Crystal; Space group; Method; Remark; Formation energy from the elements [eV per atom]
Ir-Pt compound Ir2Pt7; P-31m; r²SCAN; -; 0.06
Ba2AuCuAs2; P-6m2; OFR2; doubtful: it includes the strain energy of another functional's geometry; -0.92
CuMn2InS4 (copper manganese indium sulfide); I-42m; DFT-LDA; doubtful: it includes the strain energy of another functional's geometry; -0.59
Ag-Cu-In compound AgCu2In4; R-3m; mBEEF; doubtful: it includes the strain energy of another functional's geometry; -0.06
RhC4N2H4Br2; Cmmm; rVV10; -; -0.21
Ni-Ru-Al compound Ni4Ru3Al; Pmmm; r²SCAN; -; -0.05
Cu4InSn2Sb (copper indium tin antimonide); I4/mmm; HSE; -; 0.22
Ti2TaNbNi2Al10; I4/mmm; HSE; doubtful: it includes the strain energy of another functional's geometry; -0.33